- BaPoO3 in R3c: AFQMC on cohesion (with the RPA's size correction) atomisation energy per atom calculated with AFQMC 4.49 eV per atom, relative correlation contribution to the cohesive energy 54 %
- Hf2O3(CO3) in P321: r2SCAN formation energy per atom -2.79 eV per atom
- ThIr3B2 in P6/mmm: r2SCAN volumetric mass density 16.49 g/cc, decomposition energy (negative if stable) 15 meV/atom, energy of cohesion 7.36 eV per atom, D(E_F) 0.30 per eV per atom
- ordered Sn0.7Ge0.3 in C2/m: r2SCAN formation energy per atom 0.03 eV per atom
- CuIn3Si2 in Pca2_1: r2SCAN magnetic moment per atom 0.00 μB per atom
- ZrTcO4 in I4_1md: r2SCAN, by a search for non-collinear orders net magnetic moment (non-collinear calculation) 0.00 μB per formula unit
- C26H26O2N10S14 in P-1: HSE06+D3 calculated smallest direct band-gap energy E_g,dir 2.03 eV, decomposition energy (negative if stable) 288 meV/atom
- MoH2F8 in P1: r2SCAN+rVV10 volumetric mass density 3.09 g/cc, decomposition energy (negative if stable) 42 meV/atom, energy of cohesion 3.91 eV per atom
- Sb2SiS6 in C2/c: r2SCAN+rVV10 volumetric mass density 3.40 g/cc, decomposition energy (negative if stable) 1 meV/atom, energy of cohesion 3.63 eV per atom
- ZrV2O6 in P2_1/c: r2SCAN+U atomic volume 10.3 Å³ per atom
- GeV2S7 in P-1: r2SCAN+rVV10 volumetric mass density 2.76 g/cc, decomposition energy (negative if stable) 141 meV/atom, energy of cohesion 4.17 eV per atom
- Fe9Si3O16 in R3m: r2SCAN magnetic moment per atom 1.00 μB per atom